Computed values

Compound, Symmetry, System, Functional, Remark, Result
PtSiC, No. 216, -, TPSS, -, density of states N(E) averaged over approximately EF ± 0.2 eV 0.443 states/eV per atom; average Fermi velocity 5.658 10⁵ m/s
orthorhombic NiGe, No. 62, "(001) in-plane biaxial strain of +2%, no out-of-plane cell relaxation", LDA, -, density of states N(E) averaged over approximately EF ± 0.2 eV 0.312 states/eV per atom
Ir2Cu3Al3, P-6m2, at 8 GPa, PW91, -, density of states N(E) averaged over approximately EF ± 0.2 eV 0.401 states/eV per atom
MgO2, P42/mnm, -, PBE, -, density of states N(E) averaged over approximately EF ± 0.2 eV 1.644 states/eV per atom; E − E(Pa3̄) 840.0 meV/atom
BaSrRuTiO6, F-43m, -, PBE, doubtful, density of states N(E) averaged over approximately EF ± 0.2 eV 0.245 states/eV per atom; maximum spin magnetic moment on a single atom 1.061 μB
IrPt₂NiGe₂, No. 115, -, r2SCAN, -, density of states N(E) averaged over approximately EF ± 0.2 eV 0.360 states/eV per atom
TiNiSi₄, No. 166, -, r2SCAN, -, density of states N(E) averaged over approximately EF ± 0.2 eV 0.313 states/eV per atom
Cu₃Bi, No. 225, -, PBE, -, density of states N(E) averaged over approximately EF ± 0.2 eV 0.367 states/eV per atom; average Fermi velocity 7.937 10⁵ m/s